Simulation summary

Nb2O11SrTa2 (Cm) | HSE06 | mean Nb-site bond distance (CN = 4): 1.836 Å
CdCu2Ga2S6Zn (P1), +2.4% isotropic strain within the (001) plane | PBEsol | mean in-plane stress (negative in compression): 3.507 GPa | direction-averaged hole mass mh (harmonic mean): 0.300 mₑ
Hg2Mg4SeTe5 (P3m1) | PBEsol | VRH shear modulus G: 12.83 GPa | isotropic Young's modulus in the Voigt–Reuss–Hill (VRH) scheme: 34.71 GPa | second-order elastic constant C11: 61.07 GPa | second-order elastic constant C12: 31.41 GPa | second-order elastic constant C13: 26.77 GPa
AgBr6MnSnTl (R3) | optPBE-vdW | magnetic moment: 0.50 μB per atom
CuNiTi4 (P4/mmm), at 8 GPa | PBEsol | electronic density of states near the Fermi level (within about 0.2 eV): 0.580 states/eV per atom
CdSnO3 (R-3c), -2% biaxial strain in the (0001) plane | SevenNet-0+D3(BJ) (machine-learned potential) | average volume per atom: 12.4 Å^3/atom
Bi2Ga2S3Te3 (Pm), using the Bi2In2Te3S3 cell parameters | HSE06+D3 | mean nearest-neighbour distance: 2.679 Å | average first-shell bond length around the Ga site: 2.670 Å
Ag2SiSnTe4 (P1), uniaxially strained by +4.5% along [010], zero transverse strain | HSE06 | calculated lowest direct band-gap energy E_dir: 0.819 eV
C4H5I3O3 (P-1), at 6 GPa | r2SCAN+D3(BJ)-ATM+SOC | conduction-band effective mass: 0.79 mₑ
NbTi2O6 (P-31m) | r²SCAN | formation energy from the elements: -3.15 eV/atom
In3MnSr (Pm-3m), +1% [001] uniaxial strain | r2SCAN+rVV10 | magnetic moment: 0.00 μB per atom
H5InK2 (P4/mmm) | r²SCAN | average volume per atom: 17.5 Å^3/atom